Simulation summary

1. KCu₂ClF₅ in Ima2, orthorhombic: r2SCAN+rVV10 mass density 3.50 g/cm3, E_coh 3.61 eV/atom, Fermi-level density of states 0.185 per eV per atom